Simulation summary

At the r2SCAN + SOC level, electrons in Cs2ZrO3 (Cmcm) shows a S at carrier concentration 1e+18 cm⁻³ and T = 300 K of -505 μV/K, a S at carrier concentration 1e+19 cm⁻³ and T = 300 K of -311 μV/K, a S at carrier concentration 1e+20 cm⁻³ and T = 300 K of -142 μV/K and a S at carrier concentration 1e+21 cm⁻³ and T = 300 K of -41 μV/K. At the r2SCAN + SOC level, n-type conduction in monoclinic BaHf(AsO4)2 (C2/m) shows a largest ratio of power factor to scattering time at 300 K of 10 ×10¹⁰ W/(m K² s), a largest ratio of power factor to scattering time at 600 K of 22 ×10¹⁰ W/(m K² s) and a largest ratio of power factor to scattering time at 900 K of 32 ×10¹⁰ W/(m K² s). At the DFT-r2SCAN level, monoclinic AuSiAs (C2) shows a clamped-ion dielectric permittivity ε(∞) of 19.1, a lattice contribution to the static dielectric constant of 1.73, an index of refraction of 4.37, a n_max − n_min of 1.199, a normal-incidence reflectance below the band gap of 0.394 and an electronic polarizability αe of 12.7 Å³ per formula unit. At the DFT-r2SCAN level, orthorhombic YbZn2 (Imma) shows a density of states at the Fermi energy including spin-orbit interaction of 1.41 per eV per atom. According to r2SCAN + SOC, positive charge carriers (holes) in monoclinic IrAsS4 (C2/m) (remark: The undoped crystal's own electrons and holes change the coefficient by 10 μV/K or more up to 10¹⁹ per cm³ at 600 K and up to 10²⁰ at 900 K, and the second set's often at heavier doping and lower temperature too. Those values, of which some even have their sign reversed, hang on the gap, and on giving electrons and holes the same relaxation time. r2SCAN usually makes a gap too narrow. HSE06 gives these bands a gap of 0.91 eV) has a largest ratio of power factor to scattering time at 300 K of 30 ×10¹⁰ W/(m K² s), a largest ratio of power factor to scattering time at 600 K of 64 ×10¹⁰ W/(m K² s) and a largest ratio of power factor to scattering time at 900 K of 85 ×10¹⁰ W/(m K² s). According to r2SCAN + SOC, orthorhombic Cu2SiSeS2 (Imm2) (remark: The undoped crystal's own electrons and holes change the coefficient by 10 μV/K or more up to 10¹⁹ per cm³ at 600 K and up to 10²⁰ at 900 K, and the second set's often at heavier doping and lower temperature too. Those values, of which some even have their sign reversed, hang on the gap, and on giving electrons and holes the same relaxation time. r2SCAN usually makes a gap too narrow. HSE06 gives these bands a gap of 1.26 eV) has a S_undoped(300 K) of -370 μV/K, a S_undoped(600 K) of -227 μV/K and a S_undoped(900 K) of -187 μV/K. According to r2SCAN + SOC, positive charge carriers (holes) in defect chalcopyrite HgAl2Se4 has a S at carrier concentration 1e+18 cm⁻³ and T = 300 K of 616 μV/K, a S at carrier concentration 1e+19 cm⁻³ and T = 300 K of 423 μV/K, a S at carrier concentration 1e+20 cm⁻³ and T = 300 K of 256 μV/K and a S at carrier concentration 1e+21 cm⁻³ and T = 300 K of 122 μV/K. At the DFT-r2SCAN level, beta-magnesium molybdate (C2/m) shows a mean ε∞ of 3.20, an average static dielectric constant of 7.0, a mean polar optical phonon energy of 71 meV and a mean phonon frequency of 50 meV. Experiment gives it a static permittivity of 7.07 (ceramic, at microwave frequency). According to HSE06 + SOC, positive charge carriers (holes) in monoclinic Hg2CdTe3 (Cc) has a S at carrier concentration 1e+18 cm⁻³ and T = 900 K of -80 μV/K, a S at carrier concentration 1e+19 cm⁻³ and T = 900 K of 185 μV/K, a S at carrier concentration 1e+20 cm⁻³ and T = 900 K of 200 μV/K and a S at carrier concentration 1e+21 cm⁻³ and T = 900 K of 73 μV/K. At the DFT-r2SCAN level, beta-BaMo2TeO9 (remark: signs depend on the cell's orientation) shows an e34 of 0.20 C m⁻² and an e36 of 0.36 C m⁻². At the DFT-r2SCAN level, monoclinic AgAuS4 (P2/c) (temp. 300 K) shows a third-order force as a percentage of the second-order force for classical thermal displacements of 18, a 4ph percentage of the scattering rate of heat-carrying modes of 16 and a percent of lattice heat conduction due to interband phonon tunneling of 6. According to DFT-HSE06, trigonal ScInTeO6 (P-31c) has a clamped-ion dielectric permittivity ε(∞) of 3.88, an index of refraction of 1.97, a n_max − n_min of 0.126, a normal-incidence reflectance below the band gap of 0.107 and an electronic polarizability αe of 12.7 Å³ per formula unit.